Calculated properties

We ran optB88-vdW//rev-vdW-DF2 on the reaction HCOOH* → COOH* + H* on Mo(321) precovered with 1.2 C6H6 per nm² (1.67 nm² cell) (remark: the same calculation in rev-vdW-DF2 missed its lab check on clean surfaces' barriers; any barrier to entering the layer is left out) and found that its energy of the transition state relative to the gas-phase reactant is -1.48 eV.

We ran HSE on Ti at the Ga position in CuAu-I ordered In0.5Ga0.5As (No. 115) (total spin moment of 0 μB in the +1 charge state and 1 μB in the 0 charge state) and found that its mass-weighted displacement ΔQ between the charge states (+1/0) is 1.64 amu^½ Å and its largest displacement of an atom between the charge states (+1/0) is 0.06 Å.

We ran r²SCAN on r²SCAN+rVV10 geometries on an O atom (in C5H12AlO; bonded to C and Al, and to 2 Ta of the surface) of reacted AlMe2(OiPr) (split into C5H12AlO (on Ta) and H (on Ta)) on bare (110)-oriented tantalum surface (0.81 nm⁻² coverage) (remark: other products may be lower) and found that its Bader charge of O (ground state) is -1.37 e, its Bader charge of O (with the core hole, counting its charge) is -0.85 e and its adsorbate's gain of Bader electrons with the core hole (which overstates the charge transfer) is 0.60.

When an O atom (neighbours Ga at 1.86 Å (which has 4 O), Ga at 1.92 Å (3 O), Ga at 1.98 Å (5 O); 2.4 Å from the defect) at an O vacancy (charge 0; the missing O was bonded to 1 In and 2 Ga; nearest metals In at 1.4 Å, Ga at 1.5 Å, Ga at 2.5 Å, In at 3.4 Å and Ga at 3.6 Å) in a-InGaO (In:Ga = 1:5) is calculated with r²SCAN with a full core hole (remark: such values missed their lab check; a learned potential made the glass), the shift of the onset of the O K-edge absorption (relative to the same atom without the defect) is 0.06 eV and the shift of the centroid of the O K-edge absorption (relative to the same atom without the defect) is -0.05 eV.

When the reaction AlBr2Cl* → AlBrCl* + Br* on Al-terminated D023-ZrAl3(110) is calculated with harmonic transition-state theory on r²SCAN+rVV10//rev-vdW-DF2 (remark: the same calculation in rev-vdW-DF2 missed its lab check on barriers), the log10 of the forward rate constant in s⁻¹ (200 °C) is 12.0, the log10 of the forward rate constant in s⁻¹ (300 °C) is 12.1, the log10 of the forward rate constant in s⁻¹ (400 °C) is 12.2, the log10 of the backward rate constant in s⁻¹ (300 °C, per site at unit coverages) is 10.9 and the log10 of the reaction probability per collision from the gas (300 °C) is 0.0.

We ran r²SCAN on a Ga atom (bonded to 4 O; 1.98 Å from the defect) at an O vacancy (charge 0; the missing O was bonded to 2 Ga and 1 Zn; nearest metals Ga at 1.4 Å, Zn at 1.9 Å, Ga at 2.0 Å, Ga at 3.3 Å and Ga at 3.4 Å) in amorphous Ga-Zn oxide (Ga:Zn = 1:1) (remark: such values missed their lab check; a learned potential made the glass) and found that its quadrupole coupling C_Q of ⁷¹Ga is 20.9 MHz and its field-gradient asymmetry η is 0.73.

When Ni at the Si position in orthorhombic Si2N2O (No. 36) (spin-1 center in the -2 charge state, symmetry close to C1) is calculated with r²SCAN on HSE06 geometries, the net spin on all the N atoms is 0.23 electrons, the net spin on all the Ni atoms is 1.66 electrons, the net spin on all the O atoms is 0.07 electrons and the net spin on all the Si atoms is 0.04 electrons.

We ran GGA-PBEsol on an Ir-site vacancy in hexagonal IrAl3 (No. 194) (remark: the same calculation in r2SCAN missed its lab check on diffusion in compounds; a lower path may exist; may depend on the cell's size; may not be converged with the cell's size; the crystal distorts easily, so it may depend on the cell) and found that its migration barrier (in the basal plane) is 2.91 eV, its saddle-point energy relative to the unreconstructed defect (in the basal plane) is 2.81 eV, its migration barrier (along c) is 2.92 eV, its migration barrier counted from the lowest metastable state on its path (along c) is 2.92 eV and its saddle-point energy relative to the unreconstructed defect (along c) is 2.81 eV.

When gaseous SiCl2(NMe2) (name: dichloro(dimethylamido)silicon) is calculated with G0W0@ωB97X-D3(BJ)//ωB97X-D3(BJ) (remark: not checked against measurements), the binding energy of occupied level 1 (counted from the highest, with levels of like energy grouped) is 8.1 eV, the binding energy of occupied level 2 (counted from the highest, with levels of like energy grouped) is 9.5 eV, the binding energy of occupied level 3 (counted from the highest, with levels of like energy grouped) is 10.2 eV, the binding energy of occupied level 4 (counted from the highest, with levels of like energy grouped) is 11.7 eV, the binding energy of occupied level 5 (counted from the highest, with levels of like energy grouped) is 12.0 eV and the binding energy of occupied level 6 (counted from the highest, with levels of like energy grouped) is 12.3 eV.

When a Ga antisite on the As site paired with S at the As position in GaAs (charge +1, spin 1, about Cs symmetry, nucleus: Ga with 3 As at 2.44 to 2.47 Å and 1 Ga at 2.52 Å, 2.52 Å from the atom with the most spin) is calculated with DD-PBE0 on HSE06 geometries (remark: the ground state is unsure), the net spin on the atom (in its Voronoi cell) is 0.141 electrons.

When an ordered monolayer of the carboxylic acid C12H25NO2 (R-COOH → RCOO* + ½ H2, R = 11-aminoundecyl) on bare (111)-oriented silver surface is calculated with rev-vdW-DF2 (remark: this kind of calculation missed its lab check), the packing density with the lowest energy per molecule (out of 3.97, 4.63 and 5.56) is 5.56 molecules/nm².

When Al at the Si position paired with Cl at the C position in 4H-SiC (No. 186) (4H polytype, charge -2, on the C site with 4 Si at 1.88 to 1.90 Å and the Si site with 4 C at 1.88 to 1.89 Å, atom: Si with 3 C at 1.85 Å and 3 Si at 2.47 to 2.49 Å, 2.6 Å from the defect) is calculated with r²SCAN, the Bader charge of Si (ground state) is 1.87 e and the change in the Bader charge of Si (from the perfect crystal) is -0.86 e.

When a shorted capacitor of wurtzite Al0.67Sc0.33N (0001) on Pt(111) and under Zr-ended ZrN(111) (8 cation planes thick, ordered alloy with zigzag chains of the rarer cation, fcc Pt and rock-salt ZrN strained to fit the film, abrupt single-domain model) is calculated with TASK on r²SCAN+rVV10 geometries (remark: not checked against measurements; such voltages were far off in lab checks, mostly with the wrong sign), the built-in voltage (top electron barrier minus bottom, at zero displacement field) is -1.46 V.

When a bilayer of HfSSe (S-Hf-Se from the bottom) on SnS2 in AbC AcB stacking (sites lettered from the bottom, anions in capitals, strained to a common lattice) is calculated with rev-vdW-DF2 (remark: not checked against measurements), the electrostatic potential step (vacuum above minus below) is 51.3 mV, the interlayer shear mode of rigid layers is 13.5 cm-1 and the interlayer breathing mode of rigid layers is 30.6 cm-1.

When SiH3CH3 on Ni/Si-terminated NiSi(111) with 6.9 preadsorbed Cl atoms/nm² (A = 1.16 nm²) is calculated with rev-vdW-DF2, the net Bader charge on the adsorbate is 0.14 e, the work function change on adsorption is -0.54 eV and the highest harmonic wavenumber of the adsorbate is 3053 cm-1.

When Si-doped Zn2SnO4 (P4122), 12.5% Si_Zn, 3.1×10²¹ cm⁻³ (neutral dopants periodically arranged on sites of symmetry 1 with 4-fold oxygen coordination, undoped lattice constants from r2SCAN, SOC omitted) is calculated with HSE06 on r²SCAN geometries (remark: not checked against measurements; the host is distorted throughout the cell), the computed gap between the doped cell's filled and empty bands (at the sampled k-points) is 1.258 eV.